Computed values

Crystal & Space group & Functional & Result \\
\hline
ordered Hf0.75Ti0.25Ru & Pmmm & r2SCAN meta-GGA & mean Bader basin volume (Hf) 12.6 Å³; mean Bader basin volume (Ti) 9.7 Å³; mean Bader basin volume (Ru) 20.7 Å³ \\
Na6MgO4 & P63mc & r2SCAN meta-GGA & mean Bader basin volume (Na) 9.0 Å³; mean Bader basin volume (Mg) 4.9 Å³; mean Bader basin volume (O) 21.2 Å³ \\